{"formula": "HfSn3S7Se", "sg": "R3m", "xc": "r²SCAN", "remark": "doubtful", "directionally averaged hole effective mass (harmonic mean) [mₑ]": 1.172}
{"formula": "Pb3SSe2", "sg": "C2/m", "case": "C2/m order", "xc": "r²SCAN", "remark": "doubtful", "directionally averaged hole effective mass (harmonic mean) [mₑ]": 0.141}